Simulation summary

amorphous Ga-Zn oxide (Ga:Zn = 5:1), Ga atom (bonded to 4 O and 1 H; to 4 O without the defect; 2.08 Å from the defect) at an O vacancy holding one H (charge -1; as H on metal; the missing O was bonded to 2 Ga and 2 Zn; nearest metals Zn at 1.6 Å, Ga at 1.8 Å, Ga at 2.1 Å, Zn at 2.2 Å and Ga at 3.2 Å)
functional: LAK on r²SCAN geometries
remark: such values missed their lab check; a learned potential made the glass; metals trap two of the electrons
NQCC C_Q for Ga-71: 14.8 MHz

amorphous Ga-Zn-O with Ga:Zn = 2:1, Ga atom (with a share of the trapped electrons; neighbours O at 1.89, 1.89 and 1.92 Å; nearest metal Ga at 2.51 Å; 1.46 Å from the defect) at an O vacancy (charge 0; the missing O was bonded to 2 Ga and 1 Zn; nearest metals Ga at 1.5 Å, Ga at 1.6 Å, Zn at 3.3 Å, Ga at 3.3 Å and Ga at 3.5 Å)
functional: HSE06 on r²SCAN geometries
remark: such values missed their lab check; a learned potential made the glass
NQCC C_Q for Ga-71: -20.5 MHz
asymmetry parameter η of the electric field gradient tensor: 0.72